DFT results

Task: estimate the HSE06+SOC result for p-type conduction in delafossite CuLaO2.
Answer: max. power factor/τ (T = 300 K) 31 ×10¹⁰ W/(m K² s), max. power factor/τ (T = 600 K) 50 ×10¹⁰ W/(m K² s) and max. power factor/τ (T = 900 K) 61 ×10¹⁰ W/(m K² s)

Q: What does r²SCAN with HSE06 band edges give for a N_O center in Zn2WO4 (zinc tungsten oxide) in C2/c (on the 8f position with (x, y, z) = (0.15, 0.29, 0.68))?
A: The (-/0) CTL below the CBM is 1.85 eV.

Q: What does r²SCAN+U give for Sr2FeScO5 (strontium iron scandium oxide) in Cmc2_1?
A: The rms vibrational amplitude of Sr in the a direction at 298 K is 0.070 Å, the rms vibrational amplitude of Sr in the b direction at 298 K is 0.073 Å, the rms displacement of Sr along c at 298 K is 0.090 Å, the rms vibrational amplitude of Fe in the a direction at 298 K is 0.061 Å, the rms vibrational amplitude of Fe in the b direction at 298 K is 0.072 Å and the rms displacement of Fe along c at 298 K is 0.076 Å.

Q: What does r²SCAN+SOC give for intermetallic ScHfMn4 in F-43m?
A: The m_L(Mn) with spins along the a direction is -0.001 Bohr magnetons and the μ_orb of Mn (spins ∥ b) is -0.002 Bohr magnetons.

Q: What does r2SCAN give for Au-197 Mossbauer data on intermetallic CaAgAu2Zn4 in R-3m?
A: The Au Mössbauer ΔE_Q is 0.93 mm/s, the gold electric field gradient (V_zz) is 8.73 ×10²¹ V/m² and the EFG asymmetry (Au) is 0.00.

Task: estimate the r²SCAN+SOC result for LaMn2Si2B in P4/mmm.
Answer: MAE density -0.49 MJ/m³ and MAE -0.14 meV per magnetic atom

Task: estimate the r²SCAN+SOC result for VTe (vanadium monotelluride) in P4/nmm.
Answer: MAE density 0.96 MJ/m³ and MAE 0.30 meV per magnetic atom

Q: What does r²SCAN+SOC give for Mn2O7Si2 in C2/m?
A: The orbital moment μ_L of Mn for spins parallel to [0.69 0 1] is -0.003 Bohr magnetons.